With r²SCAN, we obtain for P at the Σ13 (31-40)[0001] symmetric tilt grain boundary in hcp Ru (substituting on the most compressed Ru site, one solute atom per 0.83 nm²) (remark: this method missed its lab check) a segregation energy ΔE_seg from a bulk Ru substitutional site (negative if bound) of -1.55 eV.